Crystal; Space group; System; Method; Remark; Result
orthorhombic TiCuAl4; Amm2; -; LDA; -; volume 14 Å³ per atom
rhombohedral GeSi11C2; R3m; -; OFR2; doubtful: it includes the strain energy of another functional's geometry; energy of formation 0.2 eV per atom
BaSrMg4In2Ga2; Amm2; -; r2SCAN; -; lowest optical phonon at the zone centre (negative if imaginary) 66.53 cm⁻¹
W2Ti; Cmmm; -; r2SCAN; -; volume 16 Å³ per atom
rhombohedral Ga5PAs3Sb; R3m; +2.25% axial strain in the [11-20] direction; HISS; -; "computed smallest direct gap 0.772 eV; energy relative to the unstrained cell 4.855 meV/atom; uniaxial stress, positive in tension 2.930 GPa"
orthorhombic Ta2AuZn; Cmm2; -; optB88-vdW; -; "density of states within about 0.2 eV of the Fermi level 0.610 states/eV per atom; mean Fermi velocity 4.711 10⁵ m/s"
Ca3PbS4; P4/mmm; -; DD-RSH-CAM; -; computed band gap 1.9 eV
tetragonal TiNi; P4/nmm; -; HISS; -; "density of states within about 0.2 eV of the Fermi level 0.835 states/eV per atom; mean Fermi velocity 2.908 10⁵ m/s"
tetragonal HfTi3; P4/mmm; -; r2SCAN+SOC; -; "density of states within about 0.2 eV of the Fermi level 1.540 states/eV per atom; mean Fermi velocity 3.343 10⁵ m/s"
tetragonal Bi2MoO6; I-42m; -; B1WC; -; computed smallest direct gap 3.989 eV
rhombohedral MgHgO2; R-3m; -; PBEsol+D3(BJ); -; "hole mass (harmonic mean over directions) 1.278 m_e; elastic constant C11 157.7 GPa; elastic constant C12 53.73 GPa; elastic constant C13 63.10 GPa; elastic constant C33 441.4 GPa"
Sc3GeO; Pm-3m; on the lattice of Sc3SnO; SCAN; -; density of states within about 0.2 eV of the Fermi level 0.993 states/eV per atom
tetragonal YTaSb; P4/nmm; -; HSE06; -; energy of formation -0.7 eV per atom
tetragonal Cu3AlS4; I-42m; -; r2SCAN; -; resistivity at 300 K 39 μΩ cm
Ti6Zn2C; P4/mmm; -; PET-MAD-S 1.6 (machine-learned potential); -; volume 15 Å³ per atom
Ti2CoPtNi2Zn2; C222; -; PBEsol; -; "longitudinal speed of sound in a polycrystal 5.492 km/s; transverse speed of sound in a polycrystal 2.787 km/s; elastic Debye temperature 399.2 K"